DFT results

| Formula | Space group | System | Method | Remark | Result | lab value |
|---|---|---|---|---|---|---|
| Al₂AsSb | C222 | neutral Sb vacancy defect (VSb) (site 1 of 2), vs. pure elements, 24 atoms/cell | r²SCAN | doubtful: it includes the strain energy of another functional's geometry | formation enthalpy 3.8 eV | - |
| Li₄Cl₃Br(0 1 0) surface | C2/m | 5.5 Å slab | r²SCAN | - | ionization potential (IP) 6.4 eV | - |
| A15 Nb₃Sb | - | - | PBEsol | - | formation energy from the elements -0.3 eV atom⁻¹ | - |
| O1-nickel dioxide | P3̄m1 | nanosheet, 1 ML | rev-vdW-DF2 | - | avg. NN distance r_NN 1.875 Å; vertical height h between the lowest and highest atoms 1.891 Å; lattice parameter a 2.804 Å | - |
| La9Pd5Pt | P1 | - | PBE | - | computed bandgap 0.0 eV | - |
| AlSc₃(0001) surface | P6₃/mmc | 9.9 Å slab | SevenNet-0 (machine-learned potential) | - | surface energy 1.1 J m-2 | - |
| InGa2As3 | Cmc21 | (010) surface, 7.1 Å film | PBEsol | - | surface energy 0.5 J m-2 | - |
| ZnHgSeTe | Pmm2 | I substituting for Te, 25% I | PBE | - | lattice parameter a 4.301 Å; unit-cell edge length b 4.480 Å; c-axis length 6.394 Å; mean distance between the dopant and its 4 nearest neighbours 3.024 Å; relative change in volume per atom 3.378 % | - |
| ζ′-SnAu₅ | - | Pb-on-Sn substitution (PbSn), 1 in every 4 substituted | PBEsol | - | lattice parameter a 5.080 Å; c-axis length 14.51 Å; mean distance between the dopant and its 12 nearest neighbours 2.989 Å; relative change in volume per atom 0.953 % | - |
| Al₈Ni₂Co₄RhPt | I4/mmm | - | LDA | - | average DOS within approximately ±0.4 eV of the Fermi level 0.532 states/eV per atom; electron spin polarization in an energy window around E_F 5.34 %; largest on-site spin moment 0.375 μB | - |
| zinc-blende SiGe(1 1 0) surface | F4̄3m | 4.0 Å thick hydrogen-passivated film | HSE06@PBE | - | computed bandgap 2.8 eV | Si0.5Ge0.5 (alloy, amorphous): optical gap = 1.45 eV (film, hydrogenated a-Si,Ge:H, about 50 at.% Ge, glow discharge, Tauc plot) |
| antimony(III) telluride | R3̄m | nanosheet, 1 ML | r²SCAN+D3(BJ) | - | computed bandgap 1.0 eV | bulk Sb2Te3 (R-3m): band gap = 0.3 eV (300 K) |